PBEsol run on CaCo2SiP [I4mm] finished: bulk modulus K = 131 GPa
r2SCAN run on Sn₃Ge₅Si₄ [Cm], neutral Ge-site vacancy (site 3 of 5), supercell size: 36 atoms finished: calculated energy gap between occupied and unoccupied states = 0.000 eV